r2SCAN+rVV10 predicts that the (10-12) surface plane of HgCs6O2 (P-31m) has a γ_surf of 0.11 J/m^2. r2SCAN meta-GGA gives the (20-1) surface plane of Ti5O (C2/c) a γ_surf of 2.33 J/m^2. r2SCAN meta-GGA predicts that the (10-10) surface plane of Bi3Ga3Zr10 (P-62m) has a γ_surf of 1.42 J/m^2. r2SCAN meta-GGA predicts that the (013) surface plane of Ni2Tc (Immm) (without spin polarization) has a γ_surf of 2.64 J/m^2. r2SCAN meta-GGA gives the (131) surface of Fe2CoB2 (Cmmm) a γ_surf of 2.56 J/m^2. r2SCAN+rVV10 predicts that the (211) surface plane of Cd4Pt2Sr (P42/mnm) has a γ_surf of 1.06 J/m^2. DFT-LDA gives the (10-17) surface of Hf2Ta2C3 (R-3m) a γ_surf of 2.41 J/m^2. r2SCAN meta-GGA gives the (40-1) surface plane of Cu2Ba2S3 (C2/m) a γ_surf of 0.35 J/m^2.